1. indium gallium oxide (amorphous, 3 In per 1 Ga), O atom (bonded to 4 In; 3.90 Å from the defect) at interstitial H (charge -1; as a hydroxyl; nearest metals In at 2.6 Å, In at 2.6 Å, In at 2.7 Å, Ga at 2.8 Å and Ga at 2.9 Å): HSE06 on r²SCAN geometries (remark: such values missed their lab check; a learned potential made the glass; it may ionize in a larger cell; metals trap two of the electrons, and in HSE06 such forms are almost never as stable as charge +1) ¹⁷O QCC (C_Q) -3.07 MHz
2. the gas-phase silylation CrO2Cl2 + Si2H6 → CrO2(SiH3)Cl + SiH3Cl: ωB97X-D3(BJ) length of the reacting Cr–Cl bond in the first reactant 2.11 angstrom, Mayer bond index for the Cr-Cl bond that reacts in the first reactant 1.05, Cr partial charge in the first reactant (Hirshfeld scheme) 0.70 e, length of the reacting Si–Si bond in the second reactant 2.33 angstrom, Mayer bond index of the reacting Si–Si bond of the second reactant 0.95, Hirshfeld charge of the reacting Si atom in the second reactant 0.2 e
3. clean monoclinic HfO2(-111), ordered monolayer of the thiol C11H25NS (R-SH → RS* + H*, R = 11-aminoundecyl, H* on a surface anion), molecular coverage 4.58 nm⁻², 2 per periodic cell: r²SCAN+rVV10 on rev-vdW-DF2 geometries (remark: this kind of calculation missed its lab check; such changes were mostly too negative; protons moved, so the layer isn't quite the equation's product) vacuum level shift ΔE_vac on coating, excluding band bending -0.43 eV
4. bixbyite In2O3 (Ia-3), interstitial F, charge 0, spin 1/2, about C1 symmetry, nucleus: F with 2 In at 2.12 to 2.17 Å and 1 O at 2.26 Å, part of the defect, 2.26 Å from the atom with the most spin: HSE06 (remark: in a test radical the isotropic part was over 25% off the all-electron value) ¹⁹F isotropic hfc constant 153 MHz, ¹⁹F axial hyperfine parameter (A∥ − a_iso)/2 152 MHz
5. CH3-terminated amorphous SiO2 (4.1 Si-CH3 nm⁻²), C atom (in a molecule with no bond to the surface; bonded to 2 H, C and P) of intact adsorbed BuPO3H2, θ = 0.69 nm⁻²: HSE06 ΔSCF on r²SCAN+rVV10 geometries (remark: its lab check passed, but had no case like this; one small patch, and a learned potential made the glass) C 1s binding energy (referenced to the vacuum level of the adsorbate-free surface, calibrated to one measured line) 289.84 eV
6. Ir (Fm-3m), Co diffusion by exchange with a vacancy, replacing iridium, with an iridium-site vacancy as its partner: PBEsol on r²SCAN geometries (remark: the same calculation in r2SCAN missed its lab check on differences between solutes) activation energy of diffusion with equilibrium vacancies 4.37 eV, Q at fixed vacancy concentration 2.53 eV
7. indium zinc oxide (amorphous, 2 In per 1 Zn), Zn atom (bonded to 5 O at 1.94 to 2.14 Å), non-defective cell, melt-quench realization 1: HSE06 on r²SCAN geometries (remark: such values missed their lab check; a learned potential made the glass; the sign means little, as η is near 1) ⁶⁷Zn NQCC (C_Q) -10.9 MHz
8. oxygen interstitial (O_i) in amorphous InGaZnO4, at a site where it rests at charge 0 as a peroxide ion, with O bonded to Ga at 1.86 Å, Ga at 2.25 Å, and O bonded to Zn at 1.92 Å: r2SCAN (remark: a learned potential made the glass; not checked against measurements, and a related check on crystals missed; a single hole may be bound too weakly; one site in one model; includes a lasting rearrangement of the glass) U_eff 0.34 eV